formula  system  method  remark  work function of the bare surface [eV]
(111) face of bare aluminum  ordered monolayer of the thiol C12H26S (R-SH → RS* + ½ H2, R = dodecyl), 3.63 molecules per nm², 1 per cell  BEEF-vdW on rev-vdW-DF2 geometries  not checked against measurements  4.28
bare NiAl(110)  ordered monolayer of the phosphonic acid C18H39O3P (R-PO(OH)2 → RPO3* + H2, R = octadecyl), 3.46 molecules per nm², 2 per cell  rev-vdW-DF2  not checked against measurements  4.93